1. 3C-SiC:P (F-43m, [P] = 3.0×10²¹ cm⁻³, 6.25% of C sites), periodic array of neutral dopants, at the undoped r2SCAN lattice, no spin-orbit coupling: r²SCAN (remark: not checked against measurements) band velocity relative to the undoped band's (corrected for the array's band folding, at the Fermi surface) 1, spectral weight kept by the unfolded band (at the Fermi surface) 90 %, share of the band on P (at the Fermi surface) 5.3 %, share of the band on the replaced atom before doping (at the Fermi surface) 1.5 %
2. amorphous In-Zn-O with In:Zn = 1:1, O atom (bonded to 2 In and 2 Zn; 2.94 Å from the defect) at an O vacancy holding one H (charge +1; as H on metal; the missing O was bonded to 3 In and 1 Zn; nearest metals Zn at 1.9 Å, In at 2.2 Å, In at 2.6 Å, In at 2.7 Å and Zn at 2.7 Å): r²SCAN (remark: not checked against measurements; a learned potential made the glass; without the cell's charged background, about 0.2 eV higher per unit of positive charge; with the core hole its sign may differ) initial-state O 1s binding-energy shift (relative to its element's mean in the defect-free film) -0.16 eV, initial-state O 1s binding-energy shift (relative to the same atom without the defect) 0.11 eV
3. gas-phase ion-pair process e⁻ + Co(OH)2 → Co(OH)⁺ + OH⁻ + e⁻: B2GP-PLYP-D3(BJ)//ωB97X-D3(BJ) (remark: not checked against measurements) thermochemical threshold energy at 0 K 10.58 eV
4. ordered Hf0.5Zr0.5O2 in Pc, C_O–Si_Hf center, polar orthorhombic phase, Hf and Zr in alternate (001) planes, charge +4, at a 4-fold site of O, C1 symmetry, local vibrational mode: the 3rd highest of 5, mainly a stretch of O-Si: r²SCAN (remark: its lab check passed, but had no case like this) harmonic wavenumber 901 cm-1, harmonic wavenumber (³⁰Si in place of ²⁸Si at the defect's Si) 891 cm-1, harmonic wavenumber (¹⁸O in place of ¹⁶O at an O 1.66 Å from the defect's Si) 868 cm-1
5. monoclinic HfO2, point defect Zr_Hf, charge -1, spin 1/2, about C1 symmetry, nucleus: O with 3 Hf at 2.12 to 2.24 Å and 1 Zr at 2.25 Å, 2.25 Å from the atom with the most spin: HSE06 principal ¹⁷O hyperfine value (smallest in size) 5.35 MHz, principal ¹⁷O hyperfine value (middle in size) 7.55 MHz, principal ¹⁷O hyperfine value (largest in size) -11.1 MHz, core-polarization part of the isotropic ¹⁷O hyperfine coupling 2.81 MHz
6. EI fragmentation ZrCl(NH2)2 + e⁻ → [NH2]⁺ + ZrCl(NH2) + 2e⁻ (gas phase): PBE0-D3(BJ)//ωB97X-D3(BJ) (remark: not checked against measurements; a ground state's spin is unsure) thermochemical threshold energy at 0 K 15.55 eV
7. β-Si3N4(0001) with 6.0 F and 6.0 NH per nm², surface N atom (bonded to H and 2 Si; 1.3 Å below the surface's top heavy atom; one of 9 alike): HSE06 ΔSCF on r2SCAN+rVV10 geometries (remark: its lab check passed, but had no case like this) core-level N 1s binding energy (from the vacuum level, calibrated to one measured line) 403.33 eV, core-level N 1s binding-energy shift (relative to the substrate's own line) 0.53 eV
8. PbTiO3 crystallized in a perovskite lattice, (001) film at +3% biaxial strain, space group Pmc21: PBEsol (remark: not checked against measurements; functionals give different space groups) strain energy relative to the stress-free cell 79.8 meV per formula unit, mean in-plane stress (positive if tensile) 2.9 GPa
9. gas-phase reaction Al(CH3CH(CH3)O)(CH3)2 + SiH(OSiH3)3 → Al(Si(OSiH3)3)(CH3)2 + CH3CH(CH3)OH, second reactant: a molecular model of a hydride; surface modeled: silica: PBE0-D3(BJ)//ωB97X-D3(BJ) (remark: not checked against measurements; the new group bends back onto the metal, which a surface may not allow) reaction enthalpy at 298 K 137.0 kJ/mol
10. 4H-SiC in P63mc, point defect Sc_Si, on the quasi-cubic site of Si, net spin 1 μB at charge 0 and 0 μB at charge -1: DD-r2SCAN (remark: from an extrapolated curve; such barriers missed their lab check, and real ones can be far lower) classical capture barrier from the configuration-coordinate curves (hole capture at charge -1) 0.07 eV
11. amorphous oxide with a metal composition of In:Ga:Zn = 1:1:4, Zn atom (bonded to 4 O; 3.90 Å from the defect) at an O vacancy (charge 0; the missing O was bonded to 4 Zn; nearest metals Zn at 1.7 Å, Zn at 1.8 Å, Zn at 2.0 Å, Zn at 2.1 Å and Zn at 2.8 Å): r²SCAN (remark: such values missed their lab check; a learned potential made the glass; the sign means little, as η is near 1) quadrupole coupling C_Q of ⁶⁷Zn 13.9 MHz, field-gradient asymmetry η 0.94
12. NH3 on acac-precovered Ru(0001) (1.9 acac/nm²), 1.59 nm² cell, acac: acetylacetonate: optB88-vdW//rev-vdW-DF2 (remark: the same calculation in rev-vdW-DF2 missed its lab check on clean surfaces; the clean surface's cell may differ in width) change in adsorption energy from the clean surface (positive if weaker) -0.44 eV
13. amorphous oxide with a metal composition of In:Ga:Zn = 5:1:3, In atom (bonded to 5 O at 2.05 to 2.17 Å), defect-free, quenched sample 3: LAK on r2SCAN geometries (remark: such values missed their lab check, which had only other elements; a learned potential made the glass) quadrupole coupling C_Q of ¹¹⁵In -175 MHz
14. a 5-layer stack of WSe2 in AbA CaC BcB CaC AbA stacking, sites lettered from the bottom, anions in capitals: rev-vdW-DF2 with spin-orbit coupling (remark: not checked against measurements) valence band maximum relative to the vacuum above (at K) -5.085 eV, share of the valence band maximum on layer 1 from the bottom 50 %, share of the valence band maximum on layer 2 from the bottom 0.00 %, share of the valence band maximum on layer 3 from the bottom 0.00 %, share of the valence band maximum on layer 4 from the bottom 0.00 %, share of the valence band maximum on layer 5 from the bottom 50 %
15. amorphous InGaZnO4 generated with a cooling rate of 270 K/ps, O atom (bonded to 1 In and 2 Ga; 2.93 Å from the defect) at interstitial H (charge -1; as H on metal; nearest metals In at 1.7 Å, Zn at 3.0 Å, Ga at 3.2 Å, Zn at 3.4 Å and Zn at 3.5 Å): LAK on r2SCAN geometries (remark: such values missed their lab check; a learned potential made the glass; usually not the lowest form at this charge) quadrupole coupling C_Q of ¹⁷O 3.60 MHz
16. gas-phase reaction TaF4(OiPr) → TaF3(OiPr) + F: a collision-limit estimate on PBE0-D3(BJ) (remark: not checked against measurements) log10 of an upper bound on the high-pressure rate constant in s⁻¹ (200 °C) -45.7, log10 of an upper bound on the high-pressure rate constant in s⁻¹ (300 °C) -34.7, log10 of an upper bound on the high-pressure rate constant in s⁻¹ (400 °C) -27.0
17. bare W(110), inhibitor layer of trimethylamine (bound by NMe3 → C3H8N* + ½ H2), 1.48 nm² cell: rev-vdW-DF2//r2SCAN+rVV10 (remark: r2SCAN+rVV10 missed its lab check on layers' densities and losses) reaction energy per added molecule (from 0 to 0.7 per nm²) -1.31 eV, reaction energy per added molecule (from 0.7 to 1.3 per nm²) -1.15 eV
18. an isolated pair of neutral Ir and Au atoms, lowest electronic state found, the interaction energy over the bare nuclei's repulsion: scalar-relativistic r2SCAN (remark: not checked against measurements) screening function (0.45 Å apart) 0.0409, screening function (0.5 Å apart) 0.0316, screening function (0.6 Å apart) 0.0195, screening function (0.7 Å apart) 0.0126, screening function (0.8 Å apart) 0.00835, screening function (0.9 Å apart) 0.00560
19. SiH4 on hydroxylated α-Al2O3 (0001) with 5.1 on-top OH and 5.1 bridging OH groups per nm², coverage 0.73 per nm², intact: r2SCAN+rVV10 shortest nonbonded distance from adsorbate Si to surface O 3.05 Å, largest change in Si-H bond length on adsorption 0.007 Å
20. Ta at the Σ11 (113)[1-10] symmetric tilt grain boundary in fcc Rh, one solute atom per 0.84 nm²: PBEsol (remark: only its sign in r2SCAN was checked against measurements) Rice-Wang change in the work of separation per solute atom (negative if embrittling) (solute left where the cleavage finds it) -0.01 eV
21. cleavage of hydrogen from surface-bound Si2H6, with SiH3SiH2 and H both staying adsorbed, on C54-TiSi2(111) terminated by silicon: r2SCAN+rVV10//rev-vdW-DF2 (remark: not checked against measurements) reaction energy (each species adsorbed separately) -0.36 eV
22. H-terminated Si(100)-(2×1) (one H per dimer atom), surface Si atom (bonded to 3 Si, and to C of the adsorbate; level with the adsorbate-free surface's top heavy atom) beside reacted CH2 (turned into CH3 (with H from the slab, on Si)), coverage 0.85 per nm²: r2SCAN ΔSCF on r2SCAN+rVV10 geometries (remark: other products may be lower) core-level Si 2p3/2 binding energy (from the vacuum level of the adsorbate-free surface, calibrated to one measured line) 104.14 eV, core-level Si 2p3/2 binding-energy shift (relative to the substrate's own line) 0.29 eV, initial-state part of the Si 2p3/2 shift (relative to the substrate's own line) 0.03 eV, final-state (screening) part of the Si 2p3/2 shift (relative to the substrate's own line) 0.26 eV
23. aqueous [Ga(H3SiO4)2(H2O)4]⁺, octahedral, singlet, ligand bound by 2 O, protonated at O ×6; ligand, in any protonation state: silicate: B3LYP-D4/C-PCM with 12 explicit outer waters mean bond length from Ga to the ligand's O 1.897 Å, mean bond length from Ga to water 2.066 Å, number of hydrogen bonds donated to the outer waters 10, number of hydrogen bonds accepted from the outer waters 4
24. rutile TiO2 supercell (8 formula units) with 1 Nd substituting for Ti and 1 F for O, lowest arrangement found, stress-free, space group P1, the ideal rutile cell's axes a ≤ b, single domain at 0 K and fixed strain: PBEsol (remark: the same calculation in r2SCAN+rVV10 missed its lab check; the rutile cell is partly reconstructed; the cell is polar, so this may be a frozen ferroelectric's response; undoped rutile TiO2 comes out much too soft) lowest principal static permittivity 14.1, middle principal static permittivity 46.8, highest principal static permittivity 53.9